DFT results

Q: What does DFT-r2SCAN give for C5Ta4Zr [R-3m] (+0.8% uniaxial strain parallel to [0001])?
A: The density of states within about 0.2 eV of the Fermi energy is 0.273 states/eV per atom, the energy difference ΔE with respect to the unstrained lattice is 1.097 meV per atom and the tension-positive uniaxial stress is 3.682 GPa.

Task: estimate the PET-MAD-S 1.6 (machine-learned potential) result for Ge3SrTiZn6 [P-6].
Answer: bulk modulus B0 78 GPa